Crystal & Space group & Case & Functional & Remark & Result \\
\hline
clean TiN(100) surface & - & reaction [C6H6N]* + WCl5 → Cl* + [C6H6N]WCl4 at a full inhibitor layer of aniline (bound by aniline → C6H6N* + ½ H2; 4.5 per nm²), 1.78 nm² supercell & r2SCAN+rVV10 & not checked against measurements; an inhibitor lifts off the surface, over an unknown barrier; from a constrained structure, not a true saddle & transition-state level, with the zero of energy at the separated reactants -1.71 eV \\
the reaction H2* → 2 H* on Al/Sc-terminated Al3Sc(111) precovered with 13.8 N per nm² & - & 1.16 nm² cell & rev-vdW-DF2 & this method missed its lab check on clean surfaces' barriers; the surface itself rearranges; counts from the reactant's rearranged layer; the layer is metastable; it binds differently on the clean surface & ΔΔE_TS (covered − clean, each vs. gas phase) 0.47 eV \\
amorphous indium gallium zinc oxide with an atomic ratio of In:Ga:Zn = 3:1:2 & - & O atom (bonded to 2 In and 2 Zn; 2.52 Å from the defect) at an O vacancy (charge +2; the missing O was bonded to 3 In and 1 Zn; nearest metals In at 2.4 Å, In at 2.5 Å, In at 2.6 Å, Zn at 2.8 Å and In at 3.5 Å) & r2SCAN & not checked against measurements; a learned potential made the glass; without the cell's charged background, about 0.2 eV higher per unit of positive charge; with the core hole its sign may differ & O 1s XPS binding energy shift (initial-state approximation) referenced to the mean of all O sites in the defect-free film 0.44 eV; initial-state O 1s core-level shift (CLS) from the same atom's binding energy in the pristine structure 0.40 eV \\
two-atom system of uncharged Fe and Re in free space & - & lowest electronic state found, relative to the separated-atom limit & scalar-relativistic CCSD(T) & not checked against measurements & E_int at R = 0.3 Å 10660.6 eV; E_int at R = 0.35 Å 7059.9 eV \\
the intermediate in the aqueous cleavage of the Hf-O bond of Hf(OH)3-OHf(OH)3 (a cluster model of HfO2) by HF with H3O⁺ & - & 3 further explicit waters, etchant at 1 mol/L, its parts already together, a path on which the metal first binds the new group; at this point: with the bond whole and a new group other than water on the metal & B3LYP-D4/C-PCM & - & Hf–O distance to the leaving group 2.176 angstrom; interatomic distance between Hf and F in the new bond 1.993 angstrom; entering group–reaction centre–leaving group bond angle 89 degrees \\
the gas-phase dissociation V(CF3)Cl3 → VCl3 + CF3 & - & - & PBE0-D3(BJ)//ωB97X-D3(BJ) & not checked against measurements & 0 K bond dissociation energy 1.46 eV \\
rutile TiO2 with 1 Y for Ti and 1 interstitial Li in 8 formula units & - & lowest arrangement found, stress-free, space group P1 & DD-PBE0 on r2SCAN+rVV10 geometries & not checked against measurements & theoretical VBM–CBM gap 3.9 eV \\
α-quartz SiO2 & P3221 & Mg on Si's site, net spin 1 μB at charge -1 and 0 μB at charge -2 & r2SCAN & this method missed its lab check & (−1/−2) level relative to the valence band maximum 2.44 eV; (−1/−2) level's depth below the conduction band minimum 4.17 eV \\
sapphire (aluminum oxide) & - & (Hᵢ + F_O) complex, charge +1, spin 1/2, about C1 symmetry, nucleus: Al with 5 O at 1.86 to 1.95 Å, 1 H at 1.93 Å and 1 F at 2.03 Å, 1.93 Å from the atom with the most spin & PBEsol on HSE06 geometries & this charge is never the stable one; the isotropic part lacks core polarization & isotropic hyperfine parameter a for ²⁷Al -5.09 MHz; ²⁷Al dipolar hyperfine coupling b (A∥ = a_iso + 2b) 4.20 MHz \\
zinc-blende aluminum phosphide & No. 216 & Ru_Al, each chemical potential set to the energy per atom of the pure element & HSE06 & a hybrid suits this metal reservoir poorly; not checked against measurements & formation energy (EF = Eg/2) 2.48 eV; equilibrium charge state for a mid-gap Fermi level 0.00 e; formation energy E_f of the defect with charge +1 for a Fermi level at the top of the valence band 1.35 eV; formation energy E_f of the defect with charge 0 for a Fermi level at the top of the valence band 2.48 eV; formation energy E_f of the defect with charge -1 for a Fermi level at the top of the valence band 4.28 eV \\
bare Ir(111) & - & adsorbed product of the step NMe2* → NMe* + CH3* (earlier: NMe2 is adsorbed alone), coverage 0.98 per nm² & r2SCAN on r2SCAN+rVV10 geometries & the product may have lower forms & work function after adsorption 4.88 eV \\
the gas-phase dissociative ionization e⁻ + Ta(NEt)Cl3 → Ta(NEt)Cl2 + Cl⁺ + 2 e⁻ & - & - & ωB97M-V//ωB97X-D3(BJ) & not checked against measurements & thermochemical threshold Eth(0 K) 17.86 eV \\